At the DFT-PBE level, norsethite BaMgC2O6 (R-3m) (remark: without LO-TO splitting) shows a highest optical phonon frequency at Γ of 1419 cm⁻¹. According to DFT-PBE, δ′-NbN (ε_biax = +0.8% in the (0001) plane) (remark: without LO-TO splitting) has a highest optical phonon frequency at Γ of 632 cm⁻¹.